Computed values

Calculations on orthorhombic TaRu3Al2 (#65) with DFT-r2SCAN yield a formation energy per atom of -0.77 eV per atom.

Calculations on monoclinic Sr3VO4 (#13) with DFT-PBEsol yield a lowest ω_opt(Γ) (< 0 if imaginary) of 89.89 cm-1.

With DFT-HSE06, we obtain for tetragonal MoSn2 (#140) a calculated electronic band gap of 0.00 eV.

Calculations on orthorhombic PtAu5 (#65) (-3.6% biaxial strain in the (100) plane) with EAM (force field) yield an elastic strain energy of 17.95 meV per atom and an average in-plane stress (σ_xx + σ_yy)/2 (tensile > 0) of -4.944 GPa.

With HSE12, we obtain for B2 CoGa (#221) a calculated electronic band gap of 0.00 eV.

Calculations on cubic BaSrAuBi (#216) with PBEsol+D3(BJ) (remark: doubtful: the gap is so narrow that the bands may be inverted) yield an average electron effective mass of 0.10 m_e.

With DFT-r2SCAN, we obtain for BaZrPt (P4/nmm) a volume per atom of 28.8 Å3/atom.

With SevenNet-0 (machine-learned potential), we obtain for orthorhombic TaTi3V2Cu2 (#25) a bulk modulus B_0 of 146 GPa.

With DFT-PBEsol, we obtain for rhombohedral LuGaB2O6 (#148) a lowest ω_opt(Γ) (< 0 if imaginary) of 128.1 cm-1, a mean clamped-ion dielectric constant of 3.624, a lattice thermal conductivity (κ_xx + κ_yy + κ_zz)/3 at 300 K of 8.832 W/(m·K), a 300 K lattice thermal conductivity (LTC) transverse to the c axis of 8.998 W/(m·K), a c-axis κ_lat at 300 K of 8.500 W/(m·K) and an average lattice thermal conductivity of the isotopically pure crystal at 300 K of 8.915 W/(m·K).

With WC, we obtain for cubic TiSiO4 (#216) (+1.5% biaxial strain in the (001) plane) a volume per atom of 20.9 Å3/atom.

With r²SCAN+D3(BJ)-ATM, we obtain for monoclinic Sr6Te4SSe (#12) a formation energy per atom of -2.17 eV per atom.

With DFT-PBEsol, we obtain for rhombohedral Mg2Pb3S3Se2 (#166) (+2% biaxial strain in the (10-10) plane) a lowest ω_opt(Γ) (< 0 if imaginary) of 32.74 cm-1.

Calculations on cubic MnRhPtAl (#216) (on the lattice of MnCoPtAl) with PBEsol+DMFT yield a calculated electronic band gap of 0.00 eV.

Calculations on monoclinic RbLiMgO2 (#12) with r²SCAN+D3(BJ)-ATM yield an average electron effective mass of 0.42 m_e.

Calculations on rhombohedral ordered AlTe0.5S0.5 (#160) (on the lattice of Ga2TeS) with DFT-PBEsol yield a lowest ω_opt(Γ) (< 0 if imaginary) of 106.9 cm-1.

With DFT-r2SCAN, we obtain for ScNi4In (Cmmm) a mean density of states in a window of roughly ±0.2 eV centred on E_F of 0.740 states/eV per atom.